Calculated properties

| compound | system | functional | remark | result |
|---|---|---|---|---|
| Sn at the bcc Mo Σ13 (431)[-111] symmetric tilt boundary | area per solute atom of 1.01 nm² | DFT (r2SCAN) | only its sign was checked against measurements | Rice-Wang strengthening energy per solute atom (positive = strengthening, negative = embrittling), solute in its most stable site on either fracture surface -1.98 eV; Δ(2γ_int), solute at its most stable site on either fracture surface -0.31 J m-2 |
| Mn located at the Σ5 (001) twist grain boundary of fcc Cu | area per solute atom of 0.64 nm² | DFT (PBEsol) | only its sign in r2SCAN was checked against measurements | Rice-Wang strengthening energy per solute atom (positive = strengthening, negative = embrittling), solute in its most stable site on either fracture surface 0.23 eV |